Simulation summary

We ran SevenNet-l3i5 (machine-learned potential) on S1 Si2 Te3 [C2] and found that its transverse speed of sound in a polycrystal is 1.576 km/s and its elastic Debye temperature is 162.4 K.